Calculated properties

Within r2SCAN+rVV10, CsLiSbCl6 [P312, No. 149] is found to have a calculated Eg of 0.38 eV.

Within HSE06 hybrid DFT, MnCrTi(PO4)3 [R3c, No. 161] is found to have a calculated Eg of 3.80 eV.

Ca3Ge2P4 [P21/c, No. 14] was studied in HSE06 hybrid DFT, where its calculated Eg equals 1.37 eV.

Na2Ga2O3 [C2/m, No. 12] was studied in HSE06 hybrid DFT, where its calculated Eg equals 3.70 eV.

Within HSE06 hybrid DFT, Ba2AuN [R-3m, No. 166] is found to have a calculated Eg of 1.02 eV.

Within r2SCAN meta-GGA, LaCuZn4 [P-6m2, No. 187] is found to have a calculated Eg of 0.00 eV.

MgHfV2O6 [P1, No. 1] was studied in r2SCAN+U, where its calculated Eg equals 1.44 eV.

Within r2SCAN meta-GGA, Ga3Al8 [C2/m, No. 12] is found to have a calculated Eg of 0.00 eV.

BaLaMnSe3 [Cmcm, No. 63] was studied in HSE06 hybrid DFT, where its calculated Eg equals 0.00 eV.

Hf3Rh4Si4 [Immm] was studied in r2SCAN meta-GGA, where its calculated Eg equals 0.00 eV.

HI [C2/c, No. 15] was studied in HSE06 hybrid DFT, where its calculated Eg equals 4.23 eV.

Li5CrF8 [Cmmm] was studied in HSE06 hybrid DFT, where its calculated Eg equals 6.06 eV.